Simulation summary

diamond cubic elemental silicon (#227), pair made of a Ga substitutional and Fe at an interstitial site (Ga_Si–Fe_i), charge +1, spin 2, about Cs symmetry, nucleus: Ga with 4 Si at 2.34 to 2.49 Å and 1 Fe at 2.43 Å, part of the defect, 2.43 Å from the atom with the most spin | PBEsol on HSE06 geometries | Voronoi atomic spin population ρ: 0.104 electrons